Calculated properties

Crystal, Space group, System, Functional, Remark, Result
Ga5Co6Ge, "Cmmm, orthorhombic", -, r2SCAN, -, energy of formation -0.15 eV per atom
Sr2Al7Si, P-4m2, -, r2SCAN, -, colour CIELAB (L*) 82; colour CIELAB (a*) 0.00; colour CIELAB (b*) -3; colour CIELAB (C*) 3
Mo2TaB2, "P4/mbm, tetragonal", -, r2SCAN, -, shear modulus 185 GPa; Young's modulus 459 GPa; Poisson ratio 0.24; density 11.1 g/cm³; hydrostatic bulk modulus 298 GPa; universal anisotropy index 0.05
ZnCu7, "Fm-3m, cubic", -, r2SCAN, "metallic, and in good metals electrons carry most of the heat", electronic thermal conductivity by Wiedemann Franz at 300 K 280 W/(m K); bulk over shear modulus 3.03; longitudinal sound speed 4.97 km/s; transverse sound speed 2.38 km/s; mean sound speed 2.68 km/s; Debye temperature 351 K; minimum lattice thermal conductivity 1.1 W/(m K)
CuNi2AsO6, R3, -, r2SCAN+U, -, mean electron mass 9.80 electron masses
RhMg3La, "P21/m, monoclinic", -, r2SCAN, -, elastic constant (C46) 7.6 GPa
Remeika phase Sn13Rh4Nd3, -, 119Sn Mössbauer effect, r2SCAN, -, mean isomer shift against CaSnO3 or SnO2 2.15 mm/s
Tl2YNpSe4, P2/m, -, r2SCAN+rVV10, -, mean Bader basin volume (Tl) 30.9 Å³; mean Bader basin volume (Y) 15.5 Å³; mean Bader basin volume (Np) 22.1 Å³; mean Bader basin volume (Se) 33.8 Å³